DFT results

Compound  Space group  Case  Functional  Remark  Result
Au2 Fe1 Ni1  P4mm, #99  neutral Au vacancy (VAu) (next to 8 Au, 1 Fe and 4 Ni), 32-atom supercell  HISS  doubtful: the run may have ended in a false, metastable or unconverged electronic or spin state  N(E) within ~0.4 eV of E_F 0.270 states/eV per atom; spin polarisation of the electronic states near the Fermi level -22.27 %; net spin magnetic moment per cell 34.05 μ_B; maximum spin magnetic moment on a single atom 3.524 μ_B
N8 Sc3 Zr5  R-3m, #166  neutral Sc vacancy (VSc), 32-atom supercell  r2SCAN  -  N(E) within ~0.4 eV of E_F 0.214 states/eV per atom
Ag1 In1 Mg14  P4/mmm, #123  -  optPBE-vdW  -  N(E) within ~0.4 eV of E_F 0.422 states/eV per atom
Ni2 Pd1 Si2  P4/mbm, #127  -  WC  -  N(E) within ~0.4 eV of E_F 0.185 states/eV per atom
C1 N1 Nb1 Ta1  P3m1, #156  substitutional Pb on the Ta site (PbTa) (next to 6 C), 1 of 12 replaced  PBEsol  -  N(E) within ~0.4 eV of E_F 0.371 states/eV per atom
AlB2-type ScZn2  -  neutral Zn antisite on the Sc site (ZnSc), 36-atom supercell  LDA  -  N(E) within ~0.4 eV of E_F 0.629 states/eV per atom
Zr2PdGe2  C2/m  neutral Zr vacancy (15-fold site), 30-atom cell  HISS  -  N(E) within ~0.4 eV of E_F 0.364 states/eV per atom
Al1 Ni1 S2  I-42d, #122  -  LDA  -  N(E) within ~0.4 eV of E_F 0.659 states/eV per atom; spin polarisation of the electronic states near the Fermi level -50.56 %; maximum spin magnetic moment on a single atom 0.757 μ_B
Mg1 P2 Pd5 Y1  P4/mmm, #123  substitutional Co on the Pd site (CoPd) (14-fold site), 1 of 20 replaced  HSE06  -  N(E) within ~0.4 eV of E_F 0.222 states/eV per atom; spin polarisation of the electronic states near the Fermi level -0.66 %; net spin magnetic moment per cell 1.951 μ_B; maximum spin magnetic moment on a single atom 2.092 μ_B
Hf2 Rh1 V3  R-3m, #166  substitutional Y on the Hf site (Y_{Hf}), 1 of 8 replaced  MVS  doubtful: the average over energy may be far from the value at the Fermi level itself, and can even change the other way  N(E) within ~0.4 eV of E_F 0.873 states/eV per atom
Co1 Hf1 In1 Pd1  F-43m, #216  substitutional Cu on the Pd site (CuPd), 1 of 8 replaced  r2SCAN  -  N(E) within ~0.4 eV of E_F 0.349 states/eV per atom; net spin magnetic moment per cell 13.44 μ_B; maximum spin magnetic moment on a single atom 1.670 μ_B
Ge1 V1 Zr1  I4/mmm, #139  substitutional Ti on the vanadium site (Ti_{V}), 1 of 10 replaced  PBEsol  -  N(E) within ~0.4 eV of E_F 0.645 states/eV per atom